Computed values

## ZrSi$_{2}$O$_{6}$(001) in No. 15, film thickness 5.1 Å
HSE06 results
mean nearest-neighbor separation: 1.678 Å
distance between the top and bottom atomic planes of the slab: 4.457 Å
minimum interatomic distance: 1.615 Å

## TaSn$_{2}$S$_{2}$Se$_{4}$ in No. 12, isolated sheet, number of layers: 2
r2SCAN+D3(BJ) results
mean nearest-neighbor separation: 2.575 Å
thickness d from the bottommost to the topmost atom: 9.113 Å
avg. interlayer spacing: 6.079 Å

## LaCoPO, (100)-cut slab, t ≈ 10 Å, outermost La atoms replaced with Nd
PBEsol results
mean nearest-neighbor separation: 2.188 Å
thickness d from the bottommost to the topmost atom: 8.094 Å
distance from a substituent to the closest unsubstituted atom of the slab: 2.213 Å

## K2PtAs2 in Cmcm, (100) surface, 6.3 Å film
r2SCAN results
mean nearest-neighbor separation: 2.755 Å
distance between the top and bottom atomic planes of the slab: 5.136 Å
minimum interatomic distance: 2.442 Å

## CrRu5 in Cm, (010) surface, 4.0 Å film
PBEsol results
mean nearest-neighbor separation: 2.409 Å
distance between the top and bottom atomic planes of the slab: 2.488 Å
minimum interatomic distance: 2.162 Å

## VMnFeAl(110) in No. 216, film thickness 4.0 Å
r2SCAN results
remark: doubtful
mean nearest-neighbor separation: 2.442 Å
distance between the top and bottom atomic planes of the slab: 2.683 Å
minimum interatomic distance: 2.423 Å

## LaAg$_{2}$Si$_{2}$(100) in No. 139, film thickness 8.5 Å
r2SCAN results
mean nearest-neighbor separation: 2.601 Å
distance between the top and bottom atomic planes of the slab: 6.552 Å
minimum interatomic distance: 2.301 Å

## Tl$_{2}$GeF$_{6}$(11$\bar{2}$0) in No. 164, film thickness 11.6 Å
r2SCAN results
mean nearest-neighbor separation: 2.020 Å
distance between the top and bottom atomic planes of the slab: 10.96 Å
minimum interatomic distance: 1.774 Å

## Mg8In3 in C2/m, (001) surface, 11.1 Å film
r2SCAN results
mean nearest-neighbor separation: 3.071 Å
distance between the top and bottom atomic planes of the slab: 9.685 Å
minimum interatomic distance: 3.030 Å

## PbCdZn$_{2}$Se$_{4}$(100) in No. 82, film thickness 15.3 Å
HSE06 results
mean nearest-neighbor separation: 2.517 Å
distance between the top and bottom atomic planes of the slab: 15.65 Å
minimum interatomic distance: 2.385 Å

## ScInTe$_{2}$, (10$\bar{1}$0)-cut slab, ca. 11 Å thick, in the ordered crystal's own setting, outermost In sites occupied by Ag
PBEsol results
mean nearest-neighbor separation: 2.825 Å
thickness d from the bottommost to the topmost atom: 10.02 Å
distance from a substituent to the closest unsubstituted atom of the slab: 2.743 Å

## ScCrO$_{4}$(110) in No. 141, film thickness 4.8 Å
r2SCAN results
mean nearest-neighbor separation: 1.750 Å
distance between the top and bottom atomic planes of the slab: 4.393 Å
minimum interatomic distance: 1.649 Å

## Ga$_{2}$Al$_{3}$As$_{3}$Sb$_{2}$(100) in No. 44, film thickness 8.3 Å
HSE06 results
mean nearest-neighbor separation: 2.503 Å
distance between the top and bottom atomic planes of the slab: 7.069 Å
minimum interatomic distance: 2.424 Å

## Na$_{2}$ThP$_{2}$(10$\bar{1}$1) in No. 164, film thickness 10.1 Å
HSE06 results
mean nearest-neighbor separation: 2.837 Å
distance between the top and bottom atomic planes of the slab: 9.162 Å
minimum interatomic distance: 2.801 Å

## Ca$_{2}$CdSb$_{2}$(010) in No. 62, film thickness 4.6 Å
PBEsol results
mean nearest-neighbor separation: 2.942 Å
distance between the top and bottom atomic planes of the slab: 3.254 Å
minimum interatomic distance: 2.902 Å

## L12 MnPd3 in Pm-3m, (111) surface, 11.1 Å film
PBEsol results
mean nearest-neighbor separation: 2.691 Å
distance between the top and bottom atomic planes of the slab: 8.890 Å
minimum interatomic distance: 2.673 Å

## Sc$_{5}$Co$_{4}$Ga(101) in No. 123, film thickness 9.2 Å
PBEsol results
mean nearest-neighbor separation: 2.570 Å
distance between the top and bottom atomic planes of the slab: 8.498 Å
minimum interatomic distance: 2.438 Å

## CoTi2S4 in C2/m, (001) surface, 5.1 Å film
r2SCAN results
mean nearest-neighbor separation: 2.249 Å
distance between the top and bottom atomic planes of the slab: 4.443 Å
minimum interatomic distance: 2.188 Å

## W$_{7}$Mo$_{5}$(100) in No. 12, film thickness 6.7 Å
r2SCAN results
mean nearest-neighbor separation: 2.673 Å
distance between the top and bottom atomic planes of the slab: 4.346 Å
minimum interatomic distance: 2.668 Å

## Au4Si in C2221, (001) surface, 7.8 Å film
r2SCAN results
mean nearest-neighbor separation: 2.487 Å
distance between the top and bottom atomic planes of the slab: 5.238 Å
minimum interatomic distance: 2.434 Å

## MgScNi(001) in No. 63, film thickness 3.8 Å
r2SCAN results
mean nearest-neighbor separation: 2.505 Å
distance between the top and bottom atomic planes of the slab: 1.845 Å
minimum interatomic distance: 2.467 Å

## Cs$_{3}$AgF$_{4}$(100) in No. 71, film thickness 8.1 Å
HSE06 results
mean nearest-neighbor separation: 2.525 Å
distance between the top and bottom atomic planes of the slab: 6.805 Å
minimum interatomic distance: 2.350 Å

## RbSb in P212121, (100) surface, 10.8 Å film
r2SCAN results
mean nearest-neighbor separation: 3.235 Å
distance between the top and bottom atomic planes of the slab: 9.590 Å
minimum interatomic distance: 2.738 Å

## TlAsTe$_{2}$(11$\bar{2}$0) in No. 160, film thickness 10.4 Å
HSE06 results
mean nearest-neighbor separation: 2.776 Å
distance between the top and bottom atomic planes of the slab: 9.078 Å
minimum interatomic distance: 2.586 Å